Calculated properties

crystal  space group  case  method  remark  result
4H-SiC  -  Li_C center, Wyckoff site 2a, x = 0, y = 0, z = 0.19  r2SCAN with HSE06 band edges  further charges may be stable  zero phonon line (hole capture at charge +1) 1.61 eV; relaxation energy (hole capture at charge +1) 0.59 eV; mean phonon energy (hole capture at charge +1) 58 meV; lower bound on the Huang Rhys factor (hole capture at charge +1) 10.1; classical barrier to nonradiative capture (hole capture at charge +1) 0.45 eV; emission peak if radiative (hole capture at charge +1) 1.03 eV
(100)-oriented Zn₂MnTa₂O₈ surface  C2/c  terminated by Zn over O, from the bulk band edges  HSE06  -  ionization energy 5.53 eV